Computed values

With DFT-r2SCAN, we obtain for orthorhombic Al₇Mn₅Hf (space group Imm2, no. 44) a hafnium 5d density of states at the Fermi energy per eV per hafnium atom of 0.57, a manganese 3d density of states at the Fermi energy per eV per manganese atom of 0.85 and an aluminum 3p density of states at the Fermi energy per eV per aluminum atom of 0.20.
Calculations on hexagonal InPtSr (space group P6̄2m, no. 189) with DFT-r2SCAN yield a bare Drude plasma energy of 3.66 eV, a minimum unscreened plasma energy over polarizations of 3.47 eV, a position of the lowest plasmon resonance of 11.55 eV, a plasmonic FOM (−Re ε/Im ε) at 633 nm of 0.49, a solar absorptance of an opaque sample of 41 % and a visible transmittance T_vis at a film thickness of 10 nm of 36 %.
Calculations on tetragonal SnGa₇Sr₂ (space group P4̄m2, no. 115) with DFT-r2SCAN yield a mean Bader atomic volume of strontium of 20.0 Å³, a mean Bader atomic volume of gallium of 22.2 Å³ and a mean Bader atomic volume of tin of 27.8 Å³.
With DFT-r2SCAN, we obtain for hexagonal PtSrGe (space group P6̄m2, no. 187) a principal component of the electric field gradient at the strontium site of -4.45 ×10²¹ V/m², a quadrupole asymmetry parameter for strontium of 0.00, a modulus of the strontium nuclear quadrupole coupling e²Qq/h of 32.8 MHz, a highest-frequency Sr NQR line of 5.47 MHz, a principal component of the electric field gradient at the germanium site of 7.15 ×10²¹ V/m² and a quadrupole asymmetry parameter for germanium of 0.00.